Compound; Symmetry; Case; Theory; Remark; DOS within ~0.4 eV of EF [states/eV per atom]
Hf₂Nb₄B₅ (hafnium niobium boride); C2; -; DFT-LDA; -; 0.378
SnGe; P3m1; -; GGA-PBEsol; -; 0.151
Ge₅C; P-1; -; GFN1-xTB (tight binding); -; 0.090
TaNb4N5; P-6m2; -; r2SCAN meta-GGA; -; 0.112
Ti-Ta-Nb-Al compound TiTaNbAl₉; Cm; -; DFT-LDA; -; 0.267
Ag; Fm-3m; -; PBE+SOC; doubtful; 0.275
Hf₃ZrTi₂N₆ (hafnium zirconium titanium nitride); P-1; neutral titanium vacancy, 24-atom cell; BLYP; -; 0.308
Pt2SSe3; P3m1; -; DFT-LDA; -; 0.250
Sn₂CGe; R3m; neutral germanium vacancy, 28-atom cell; r2SCAN meta-GGA; -; 0.174
Ga3Al3N5P; P3m1; neutral N vacancy (site 5 of 5), 36-atom cell; DFT-LDA; -; 0.161
Pt3TeSe5; P3m1; Bi substituting for Se (site 3 of 5), 1 in 20; r²SCAN+rVV10; -; 0.285
δ-AuSn; P63/mmc; Pb substituting for Sn, 1 in 16; GGA-PBE; doubtful; 0.328
WMoRu6; P-6m2; neutral N interstitial, 24-atom cell; GGA-PBEsol; -; 0.766
Cu₂OSe; P-4m2; neutral interstitial selenium, 32-atom cell; GGA-PBE; -; 0.434
CrMoN₂ (chromium molybdenum nitride); P6₃/mmc; molybdenum-site tin, 1 in 8; DFT-LDA; doubtful; 0.590
Hg₃PbS₄ (mercury lead sulfide); Pm-3m; -; WC; -; 0.253